First-principles data

trigonal Zr$_{2}$Pt$_{3}$S$_{5}$Se$_{5}$ (P3m1) / HSE06+D3(BJ) / computed smallest direct gap 0.896 eV
orthorhombic calcium magnesium lanthanum oxide (CaMgLa$_{2}$O$_{5}$) (Immm) / TASK / computed smallest direct gap 4.357 eV
rhombohedral RbPbCl$_{3}$ (rubidium lead trichloride) (R-3) / DD-r2SCANH / computed smallest direct gap 6.264 eV
monoclinic C$_{10}$H$_{8}$N$_{6}$ (P2$_{1}$/c), shear strain of +2.25% between the [100] and [010] directions / SCAN0 / computed smallest direct gap 5.214 eV